[r2SCAN+rVV10] cubic SiGe(110)/trigonal MgAl2C2(10-11) junction: interfacial work of separation = 1.43 J m⁻², shortest distance across the interface = 1.85 Å, interfacial dipole = 1.67 eV
[r2SCAN+rVV10] Ti(0001) coating on antifluorite-structured Li2O(110) (remark: this method failed a lab check: a work of adhesion's change between two substrates): interfacial work of separation = 2.16 J m⁻², adhesion energy W_ad (capped at twice the metal's surface energy) = 2.16 J m⁻², wetting angle = 96 degrees
[r2SCAN+rVV10] monoclinic B4C(010)/hexagonal BN(0001) junction: interfacial work of separation = 0.26 J m⁻², shortest distance across the interface = 3.05 Å, interfacial dipole = 0.32 eV
[r2SCAN+rVV10] cubic AlAs(110)/tetragonal AlGaAs2(112) [zincblende (110)] junction, lattice match 2: interfacial work of separation = 1.91 J m⁻², minimum film–substrate interatomic distance = 2.44 Å, interfacial dipole = -0.05 eV
[r2SCAN+rVV10] Cu3Au(111) on B-ended Mo2B(001) (CuAl2 structure): interfacial work of separation = 3.23 J m⁻², adhesion energy W_ad (capped at twice the metal's surface energy) = 3.23 J m⁻², wetting angle = 10 degrees, film–substrate separation = 1.60 Å
[r2SCAN+rVV10] cuprite Cu2O(111)/layered LiNbO2(0001) junction: interfacial work of separation = 0.99 J m⁻², shortest distance across the interface = 2.06 Å, interfacial dipole = 2.72 eV
[r2SCAN+rVV10] Fm-3m Co2MnSi(110) on I4/mmm Pt2Si(112): interfacial work of separation = 4.20 J m⁻², shortest distance across the interface = 2.35 Å, contact potential difference (CPD) = -0.56 eV
[r2SCAN+rVV10] hexagonal Ru2B3(10-11)/orthorhombic SiSe2(010) junction (remark: this method failed a lab check: work of separation): interfacial work of separation = 1.00 J m⁻²